We ran r²SCAN shifted to the HSE06 gap on K₃EuF₇ in Cm and found that its direct optical absorption coefficient α at λ = 589 nm is 6.6 per μm.
We ran HSE06 with spin–orbit coupling on electron carriers in Rb₂P₃ in Fmmm and found that its highest power factor normalised by the relaxation time at 300 K is 6.5 ×10¹⁰ W/(m K² s), its highest power factor normalised by the relaxation time at 600 K is 17 ×10¹⁰ W/(m K² s) and its highest power factor normalised by the relaxation time at 900 K is 27 ×10¹⁰ W/(m K² s).
We ran r²SCAN+U on BaCo(SO₄)₂ in P-1 (at 300 K) and found that its ω at 50% κ_ph accumulation is 63 cm⁻¹ and its ω at 90% κ_ph accumulation is 230 cm⁻¹.
We ran r²SCAN+rVV10 on HgIn₄Se₃ in Pmn2₁ and found that its V_zz at the Hg nucleus is 39.1 ×10²¹ V/m², its electric field gradient asymmetry η at the mercury nucleus is 0.29, its unsigned quadrupole coupling constant (QCC) of Hg is 366 MHz and its highest-frequency Hg NQR line is 185 MHz.
We ran r²SCAN with HSE06 band edges on O on Se's site in Sr2Bi2O2Se3 in C2/m (site 4i at 0.37 0 0.29, in the growth that favours it most) (remark: further charges may be stable) and found that its formation energy in the 0 charge state with the Fermi level at the valence band maximum is 0.69 eV.
We ran r2SCAN on CaPtGaSn in Cmc2₁ and found that its V_zz at the Pt nucleus is -9.39 ×10²¹ V/m² and its electric field gradient asymmetry η at the platinum nucleus is 0.62.
We ran r²SCAN with HSE06 band edges on a Nb_{Zr} center in zirconium pyrophosphate in Pnnm (in the growth that favours it most) (remark: The perfect crystal gains by a distortion that a defect or a carrier set off in another calculation, so it is probably unstable at 0 K, and these numbers are for the undistorted form) and found that its E_form (E_F at midgap) is -0.30 eV.
When Ni₂W(CN)₈ in I4/mcm (at 300 K) is calculated with r2SCAN, the percentage contribution of four-phonon processes to the scattering of heat-carrying phonons is 5 and the percentage contribution of tunneling to thermal conductivity is 8.
We ran r2SCAN on LaIrAl in Pnma and found that its unsigned quadrupole coupling constant (QCC) of Ir is 587 MHz and its highest-frequency Ir NQR line is 306 MHz.
When indium nitride (at 600 K) is calculated with r2SCAN, the κ_ph ∥ a is 45 W/mK, the phonon thermal conductivity along b is 45 W/mK and the LTC along the c-axis is 51 W/mK.
When the Nb(100)/BiOBr monolayer contact is calculated with r²SCAN+rVV10 with HSE06 band edges (remark: the sheet didn't stay whole; this method failed a lab check: a barrier's change between two contacts, against spectra), the Schottky barrier height for electrons is -0.867 eV.
We ran r²SCAN with spin–orbit coupling on Bi₂Sn₅S₈ in P-3m1 (remark: The undoped crystal's own electrons and holes change the coefficient by 10 μV/K or more up to 10²⁰ per cm³ at 300 K, up to 10²⁰ at 600 K and up to 10²⁰ at 900 K, and the second set's often at heavier doping and lower temperature too. Those values hang on the overlap, and on giving electrons and holes the same relaxation time. r2SCAN can close a real gap. HSE06 gives these bands no gap) and found that its thermoelectric power of the undoped crystal parallel to the c axis at 300 K is 22 uV/K, its thermoelectric power of the undoped crystal parallel to the c axis at 600 K is 48 uV/K and its thermoelectric power of the undoped crystal parallel to the c axis at 900 K is 52 uV/K.
When electrons in tetradymite-type Sb2Te2Se in R-3m is calculated with HSE06 with spin–orbit coupling, the highest power factor normalised by the relaxation time at 600 K with a Seebeck coefficient of magnitude no less than 100 microvolts per K is 12 ×10¹⁰ W/(m K² s).
We ran r2SCAN on La6CoIrIn2 in I4/mmm and found that its unsigned quadrupole coupling constant (QCC) of Ir is 135 MHz and its highest-frequency Ir NQR line is 67.4 MHz.
We ran r2SCAN on YAgAu in P4/nmm and found that its unsigned quadrupole coupling constant (QCC) of Au is 201 MHz and its highest-frequency Au NQR line is 100 MHz.
We ran r2SCAN on Na₂Ca₃BiO₆ in C2/m and found that its magnetic moment per atom is 0.00 Bohr magnetons per atom.